Calculated properties

| crystal | system | functional | remark | nuclear quadrupole coupling constant C_Q of ¹⁷O [MHz] |
|---|---|---|---|---|
| InGaZnO$_4$ in a low-density amorphous state at 5.24 g/cm³ | O atom (bonded to 2 In and 1 Ga at 1.81 to 2.07 Å), non-defective cell, melt-quench realization 4 | HSE06 on r2SCAN geometries | such values missed their lab check; a learned potential made the glass | 5.43 |